Computed values

DFT (r2SCAN) run on low-density a-InGaZnO4 (ρ = 4.75 g/cm³), O atom (bonded to 2 In and 1 Ga; 1.81 Å from the defect) at interstitial H (charge -1; as a hydroxyl; nearest metals Ga at 2.4 Å, Ga at 2.5 Å, Zn at 2.5 Å, Zn at 3.2 Å and In at 3.4 Å) (remark: not checked against measurements; a learned potential made the glass; metals trap two of the electrons, and in HSE06 such forms are almost never as stable as charge +1; includes a lasting rearrangement of the glass; without the cell's charged background, about 0.2 eV higher per unit of positive charge; with the core hole its sign may differ) finished: initial-state O 1s binding energy relative to the average for oxygen in the defect-free film = -0.06 eV, initial-state oxygen 1s core-electron binding energy minus that of the same atom without the defect = 0.14 eV